Calculations on a surface Ru atom (bonded to H and 9 Ru; level with the adsorbate-free surface's top heavy atom; one of 4 alike) beside reacted SiH3 (split into SiH (on Ru) and 2 × H (on Ru)) on pristine ruthenium (0001) substrate (coverage 0.99 per nm²) with PBEsol ΔSCF on r2SCAN+rVV10 geometries (remark: its lab check passed, but had no case like this; other products may be lower) yield a BE(Ru 3d5/2) relative to the Fermi edge with single-line experimental calibration of 279.67 eV and a Ru 3d5/2 core-level shift with respect to the substrate line of -0.32 eV.